Calculated properties

compound & symmetry & system & method & remark & distance between the Nb-N neighbours that the load stretches most (at 26.5% compressive strain) [Å] & distance between the Nb-N neighbours that the load stretches most (at 27% compressive strain) [Å] & distance between the Nb-N neighbours that the load stretches most (at 28% compressive strain) [Å] \\
\hline
NbN & Fm$\bar{3}$m, no. 225 & compression ∥ [100], all other σ$_{ij}$ = 0 & r2SCAN meta-GGA & in r2SCAN the structure is unstable, or nearly so, even before it's strained & 2.648 & 2.696 & 2.731 \\